First-principles data

| Crystal | Symmetry | Theory | Remark | Highest phonon wavenumber at q = 0 (without LO–TO splitting) [1/cm] |
|---|---|---|---|---|
| monoclinic AgBO2 | C2/c | rVV10 | without LO-TO splitting | 1171 |